First-principles data

Within r2SCAN meta-GGA, Ca₂PaN₃ in No. 63 is found to have a shear modulus of 26 GPa and a Young's modulus of 70 GPa. Within r2SCAN meta-GGA, BiVO₃ in No. 161 is found to have a shear modulus of 60 GPa and a Young's modulus of 155 GPa. Within r2SCAN meta-GGA, Sc₃WRe₅ in No. 193 is found to have a shear modulus of 77 GPa and a Young's modulus of 208 GPa. Y₃Sc₃Ni₂ in No. 26 was studied in r2SCAN meta-GGA, where its shear modulus equals 20 GPa and its Young's modulus equals 55 GPa. Within r2SCAN meta-GGA, spinel CdSc₂Se₄ is found to have a shear modulus of 22 GPa and a Young's modulus of 59 GPa. Within r2SCAN meta-GGA, Ba2Sr2Ta3NbO14 in Cm is found to have a shear modulus of 72 GPa and a Young's modulus of 183 GPa. Cu2TiO3 in C2/m was studied in r2SCAN meta-GGA, where its shear modulus equals 16 GPa and its Young's modulus equals 47 GPa. Cu2CdSi3Se8 in C2 was studied in r2SCAN meta-GGA, where its shear modulus equals 21 GPa and its Young's modulus equals 52 GPa. Y₃O₂ in No. 71 was studied in r2SCAN meta-GGA, where its shear modulus equals 59 GPa and its Young's modulus equals 151 GPa. Cr2Mo3O12 in Pbcn was studied in r2SCAN meta-GGA, where its shear modulus equals 41 GPa and its Young's modulus equals 100 GPa. Li₂LuSiN₃ in No. 12 was studied in r2SCAN meta-GGA, where its shear modulus equals 78 GPa and its Young's modulus equals 182 GPa. Within r2SCAN meta-GGA, Ca₂Pt₃Ga in No. 166 is found to have a shear modulus of 53 GPa and a Young's modulus of 139 GPa. Na3GaO(O2)2 in P-1 was studied in r2SCAN meta-GGA, where its shear modulus equals 20 GPa and its Young's modulus equals 52 GPa. Within r2SCAN meta-GGA, Mn₂O₃ in No. 60 is found to have a shear modulus of 77 GPa and a Young's modulus of 203 GPa. Within r2SCAN+rVV10, LiNiSn in No. 194 is found to have a shear modulus of 37 GPa and a Young's modulus of 98 GPa. Within r2SCAN+rVV10, BeF₂ in No. 2 is found to have a shear modulus of 12 GPa and a Young's modulus of 24 GPa.